Computed values

* triclinic Cd<sub>4</sub>AlCrO(BF<sub>4</sub>)<sub>4</sub>F<sub>11</sub> in P1: HSE06 calculated lowest direct bandgap 2.56 eV, calculated band gap including spin-orbit coupling 2.52 eV
* hexagonal Y<sub>2</sub>TaAlC<sub>2</sub> in P6<sub>3</sub>/mmc: r2SCAN G 68 GPa, elastic modulus 172 GPa